{"compound": "CdAlSbTe", "space_group": "R3m", "system": "holes", "method": "r2SCAN with spin–orbit coupling", "S at carrier concentration 1e+18 cm⁻³ and T = 900 K [uV/K]": 594, "S at carrier concentration 1e+19 cm⁻³ and T = 900 K [uV/K]": 398, "S at carrier concentration 1e+20 cm⁻³ and T = 900 K [uV/K]": 220, "S at carrier concentration 1e+21 cm⁻³ and T = 900 K [uV/K]": 88}